Computed values

Formula; Functional; Energy change from the start [eV]
Si: the Si(001) surface with 1 B, 1 Cl and 2 Si added, structure 4af86b; r²SCAN; -0.50